Computed values

WC predicts that BaAu6Ge [R-3m] has a near-Fermi-level density of states (DOS, window half-width ≈ 0.2 eV) of 0.328 states/eV per atom.
LDA predicts that O substituting for F (site 4 of 6) in InCrBF6 [P1] (16.7% O) has a net spin magnetization integrated over the cell of 3 Bohr magnetons and a highest spin magnetic moment among all atomic sites of 3.169 Bohr magnetons.
HSE06 predicts that a neutral Ti-on-Sn antisite in Ti2NbSn [Fm-3m] (32-atom cell) has a near-Fermi-level density of states (DOS, window half-width ≈ 0.4 eV) of 0.683 states/eV per atom.
HISS gives Zr₄InGeN₂ [#187] a computed energy gap of 0.00 eV.
HSE06 predicts that a (11-20)-oriented Ti₄InGeN₂ surface [#187] (4.5 Å film) has a computed energy gap of 0.00 eV.
HSE06 predicts that a (110)-oriented K₂NaCrF₆ surface [#225] (5.8 Å film) has an E_surf of 0.46 J m-2.
AM05 predicts that Ta₅Mo [#65] has a near-Fermi-level density of states (DOS, window half-width ≈ 0.4 eV) of 1.161 states/eV per atom.
rVV10 gives TaIr [#51] a near-Fermi-level density of states (DOS, window half-width ≈ 0.4 eV) of 0.778 states/eV per atom.
optB88-vdW predicts that Au₅Cu₄Ga₂ [#12] (remark: doubtful: it includes the strain energy of another functional's geometry) has a formation energy of -0.03 eV per atom.
HSE06 gives Mo substituting for Nb (next to 8 Nb) in Nb3Ru [Fm-3m] (1 in 24) a near-Fermi-level density of states (DOS, window half-width ≈ 0.4 eV) of 0.490 states/eV per atom.
BLYP predicts that Cd substituting for Cu in Hf3Co2Cu [P4/mmm] (1 in 4) (remark: doubtful: it includes the strain energy of another functional's geometry) has a substitution energy E_sub of 0.67 eV.
r2SCAN predicts that a neutral Cu vacancy (site 3 of 3) in TaNbCu₂Al₂ [#38] (36-atom cell) has an average nearest-neighbor outward relaxation at the defect site of -0.025 Å and a maximum host-atom displacement Δr_max of 0.161 Å.
PBEsol gives a (001)-oriented MgTiO₃ surface [#2] (10.1 Å film) an EA of 3.56 eV.
r2SCAN+SOC predicts that Pd3Te2 [Ibam] has a near-Fermi-level density of states (DOS, window half-width ≈ 0.2 eV) of 0.578 states/eV per atom.
LDA gives a neutral S interstitial in Cd4ZnSSe4 [R3m] (30-atom cell, from the pure elements) (remark: doubtful: it includes the strain energy of another functional's geometry) an E_form of 1.11 eV.
SevenNet-l3i5+D3(BJ) (machine-learned potential) gives AgHg₃BiO₆ [#167] an atomic volume of 16.3 Å^3/atom.
PBEsol predicts that the neutral Au self-interstitial in Au₃In [#221] (32-atom cell, Au-rich) (remark: doubtful) has an E_form of 1.84 eV.
r2SCAN predicts that Ga incorporated on the Al sublattice in NbMnIrAl [#216] (25% Ga) has an a-axis lattice constant of 6.088 Å, a ⟨d⟩ from the doped site to its 8 NNs of 2.644 Å and a change in average atomic volume of 0.067 %.
SCAN+rVV10 gives a (11-20)-oriented CaRu₂O₆ surface [#162] (7.8 Å film) (remark: doubtful: it includes the strain energy of another functional's geometry) an E_surf of 1.06 J m-2.
BEEF-vdW predicts that a (101)-oriented BaScAs surface [#129] (15.9 Å film) (remark: doubtful: it includes the strain energy of another functional's geometry) has an E_surf of 0.78 J m-2.
MVS gives a (100)-oriented RbSrCl₂Br surface [#127] (3.8 Å film) an EA of 1.27 eV.
optB88-vdW predicts that a (010)-oriented CaPdCd surface [#62] (8.6 Å film) has an electron work function of 3.65 eV.
optB88-vdW gives a 2D sheet of Ge₂STe [#26] (4 layers) (remark: doubtful) a VBM depth below vacuum of 4.11 eV.
r2SCAN gives V₂NiCu [#123] an atomic volume of 11.9 Å^3/atom.